| crystal | symmetry | system | functional | E_vac − EF [eV] |
|---|---|---|---|---|
| VRh(111) slab | Cmmm | - | r²SCAN | 4.17 |
| Ta₂MoIr(111) slab | P4₂/mmc | - | r²SCAN | 4.09 |
| BaMnCuAs₂(203) slab | P4/nmm | - | r²SCAN | 4.18 |
| C49 HfGe₂(001) slab | - | - | r²SCAN | 4.26 |
| Fe6AlGe | P4/mmm | (112) surface | r²SCAN | 4.69 |
| Ta₄NiB(332) slab | P4/nbm | spin-paired calculation | r²SCAN | 4.39 |
| TiW₃(114) slab | Immm | - | r²SCAN | 4.28 |
| TbRh2Ge2 | I4/mmm | (001) surface | r²SCAN | 2.66 |
| TiMoN₂(101̄3) slab | P6₃/mmc | - | r²SCAN | 3.60 |
| Mn₃Ga₂Al₂(112) slab | C2/m | - | r²SCAN | 4.41 |
| MgAu₂Ga(112̄1) slab | P6₃/mmc | - | r²SCAN | 4.35 |
| CaPtZn₂(010) slab | Cmcm | - | r²SCAN | 2.78 |